| Formula | Space group | Theory | Hill-averaged shear modulus G_H [GPa] | Aggregate Young's modulus Y (VRH) [GPa] | Second-order elastic constant C11 [GPa] | Second-order elastic constant C12 [GPa] | Second-order elastic constant C13 [GPa] | Second-order elastic constant C33 [GPa] |
|---|---|---|---|---|---|---|---|---|
| YLuZr | P3m1 | SevenNet-l3i5 (machine-learned potential) | 19.10 | 52.37 | 90.77 | 52.44 | 51.62 | 118.7 |